compound & symmetry & case & theory & remark & result \\
\hline
(1 1 0)-oriented GeSiC surface & I41md & 14.2 Å film & HSE06 & - & computed minimum vertical band gap 0.475 eV \\
Sc3InAl3N7 & Cm & Pb-on-Sc substitution (Pb_Sc) (site 3 of 3), 1 in 9 & HSE06 & doubtful: the cells may differ in a second way, such as a distortion that only some of them made, so their differences needn't come from the stated change & computed max. energy gap near EF 1.332 eV; computed HOMO-LUMO energy gap ΔEHL 0.820 eV \\
Zr4AgZn & P4/mmm & - & LDA & - & DOS near EF (about ±0.4 eV) 0.818 states/eV per atom \\
(11-20)-oriented ScInS2 surface & P63/mmc & 9.2 Å film & HSEsol & - & computed bandgap energy 1.74 eV \\